DFT results

formula & space group & case & theory & remark & result \\
\hline
Cd$_3$Zn$_2$S$_2$Te$_3$ & Imm2, No. 44 & (100) surface, film 4.3 angstroms in thickness & DFT (LDA) & doubtful: it includes the strain energy of another functional's geometry & surface energy 0.35 J/m² \\
rutile WO$_2$ & P4$_2$/mnm, No. 136 & - & DFT-r2SCAN & - & theoretical band gap 0.00 eV \\
CoNi3Al4 & Pmmm & - & HSE03 & doubtful: the cells may be in different spin or electronic states, so their differences needn't come from the stated change & density of states within about 0.4 eV of the Fermi level 0.314 states/eV per atom \\
Mg$_2$CdO$_3$ & Cc, No. 9 & (010) surface, film 5.0 angstroms in thickness & r2SCAN+D3(BJ)-ATM & - & surface energy 1.41 J/m² \\
stannite Cu$_2$CdSnSe$_4$ & - & point defect Cr$_\text{Cu}$, 1-in-10 replacement & DFT-PBEsol & doubtful: the moment doesn't fit the electron count, so bands are partly filled on this k-mesh & net spin moment of the cell 4.25 μB; largest spin moment on one atom 3.515 μB \\
Cs3TaO4 & I-42m & (100) surface, 6.1 Å film & HSE12s & - & electron affinity 0.82 eV \\
Sc$_8$As$_2$SeS$_5$ & Immm, No. 71 & - & DFT-r2SCAN & - & volume 18.9 Å³ per atom \\
IrCuO$_3$ & C2/m, No. 12 & - & DFT (LDA) & doubtful: it includes the strain energy of another functional's geometry & formation energy -0.93 eV per atom \\
Ni$_2$AlP & P2$_1$/c, No. 14 & (010) surface, film 13.6 angstroms in thickness & DFT-r2SCAN & - & mean distance to the nearest neighbour 2.252 Å; distance between the film's outermost nuclei 13.11 Å; shortest distance between two atoms 2.143 Å \\
SrAl4O7 & C2/c & Hf substituting for Sr, 1 in 4 & AM05 & doubtful: the moment doesn't fit the electron count, so bands are partly filled on this k-mesh & net spin moment of the cell 0.889 μB; largest spin moment on one atom 0.604 μB \\
MgRh$_2$In & Fm$\bar{3}$m, No. 225 & point defect Ag$_\text{Rh}$, 1-in-16 replacement & DFT-PBEsol & - & density of states within about 0.4 eV of the Fermi level 0.302 states/eV per atom \\
LaScSe$_2$ & R$\bar{3}$m, No. 166 & (11$\bar{2}$0) surface, film 4.0 angstroms in thickness & DFT (LDA) & doubtful & density of states within about 0.2 eV of the Fermi level 0.917 states/eV per atom \\